Computed values

Sc2W3GeSi3 (space group Pnma), element: Ge
functional: a learned potential, harmonic, on a structure that the potential relaxed and DFT didn't
lowest optical phonon at Γ (negative if imaginary) by a learned potential: 64 cm⁻¹
highest phonon at Γ without the LO shift by a learned potential: 438 cm⁻¹
lowest phonon among the waves that double the cell (negative if imaginary) by a learned potential: 40 cm⁻¹
most imaginary phonon (negative, or 0 if there is none) by a learned potential: 0 cm⁻¹
top of the phonon spectrum by a learned potential: 439 cm⁻¹
mean phonon frequency by a learned potential: 240 cm⁻¹